Computed values

crystal & space group & system & theory & remark & result \\
\hline
Ru & No. 194 & cleavage along a (0001) plane doped with Co at Ru sites, Co coverage 5.26 atoms nm⁻² or 1 per 3 primitive 1×1 cells, no net cell charge, cleavage through a 2.13 Å interlayer gap & DFT-r2SCAN & - & unrelaxed E$_{sep}$ (opening δ = 2.2 Å) 5.044 J/m²; unrelaxed W$_{sep}$ at large separation 5.516 J/m² \\
Cu-Al compound CuAl$_2$ & No. 140 & mode I cleavage on (001), C16 type, Cu and Al terminations, interplanar spacing at the cut 1.20 Å & DFT-r2SCAN & - & unrelaxed E$_{sep}$ (opening δ = 0.15 Å) 0.089 J/m²; unrelaxed E$_{sep}$ (opening δ = 0.3 Å) 0.297 J/m²; unrelaxed E$_{sep}$ (opening δ = 0.45 Å) 0.566 J/m²; unrelaxed E$_{sep}$ (opening δ = 0.52 Å) 0.700 J/m²; unrelaxed E$_{sep}$ (opening δ = 0.6 Å) 0.852 J/m²; unrelaxed E$_{sep}$ (opening δ = 0.8 Å) 1.209 J/m² \\
Ni-Al compound Ni$_2$Al$_3$ & No. 164 & mode I cleavage on (01$\bar{1}$2), D5₁₃ (Ni2Al3 prototype), 1.83 Å interplanar cut, mixed Ni-Al termination on both sides & DFT-r2SCAN & the indices depend on the axes' setting, which may be turned 180° about c from the usual one & unrelaxed E$_{sep}$ (opening δ = 0.15 Å) 0.117 J/m²; unrelaxed E$_{sep}$ (opening δ = 0.3 Å) 0.404 J/m²; unrelaxed E$_{sep}$ (opening δ = 0.45 Å) 0.786 J/m²; unrelaxed E$_{sep}$ (opening δ = 0.6 Å) 1.205 J/m²; unrelaxed E$_{sep}$ (opening δ = 0.8 Å) 1.758 J/m²; unrelaxed E$_{sep}$ (opening δ = 1.05 Å) 2.377 J/m² \\
cadmium sulfide CdS & No. 216 & mode I cleavage on (111), fracture surfaces ending in Cd and S layers respectively, originally 2.54 Å apart & DFT-r2SCAN & - & unrelaxed E$_{sep}$ (opening δ = 1.4 Å) 1.431 J/m²; unrelaxed E$_{sep}$ (opening δ = 1.9 Å) 1.757 J/m²; unrelaxed E$_{sep}$ (opening δ = 2.6 Å) 2.004 J/m²; unrelaxed E$_{sep}$ (opening δ = 3.6 Å) 2.166 J/m² \\
cobalt silicide CoSi$_2$ & No. 225 & cleavage along a (111) plane doped with Ge at Si sites, fluorite-type structure, 2.05 Ge per nm² (1 per 4 primitive surface cells), charge-neutral cell, cleaved between atomic planes 1.53 Å apart, Si-terminated on both sides & DFT-r2SCAN & - & unrelaxed E$_{sep}$ (opening δ = 2.2 Å) 3.063 J/m²; unrelaxed W$_{sep}$ at large separation 3.237 J/m² \\
strontium oxide SrO & No. 225 & mode I cleavage on (111), fracture surfaces ending in Sr and O layers respectively, originally 1.49 Å apart & DFT-r2SCAN & - & unrelaxed E$_{sep}$ (opening δ = 1.05 Å) 3.110 J/m²; unrelaxed E$_{sep}$ (opening δ = 1.4 Å) 4.509 J/m²; unrelaxed E$_{sep}$ (opening δ = 1.9 Å) 5.900 J/m²; unrelaxed E$_{sep}$ (opening δ = 2.6 Å) 6.837 J/m²; unrelaxed E$_{sep}$ (opening δ = 3.6 Å) 7.400 J/m² \\